Calculated properties

Q: What does PBEsol give for triclinic Ba8Sr7NdBi8In8O48 [No. 1]?
A: The crystal density is 7.38 g cm⁻³, the decomposition energy (negative if stable) is 8 meV per atom and the density of states at the Fermi level is 0.04 per eV per atom.

Q: What does r²SCAN give for rhombohedral Fe3Co2 [No. 166]?
A: The cell volume per atom is 11.5 Å³ per atom.

Q: What does r2SCAN, against HSE06's band edges give for the Sb(Zr) defect in ferroelectric orthorhombic zirconium dioxide?
A: The energy of the defect's acceptor level (E_VBM = 0) is 3.20 eV, the deepest defect level measured from the nearest band edge is 2.29 eV, the defect luminescence band maximum is 1.97 eV and the classical capture barrier is 1.01 eV.

Task: estimate the the study of adsorption in HSE06 (starting from r2SCAN's structures) result for the (11-21) surface of Sc3Pd2Hg3 [P-62m].
Answer: energy of oxygen adsorption with the Heyd–Scuseria–Ernzerhof (HSE06) functional -2.186 eV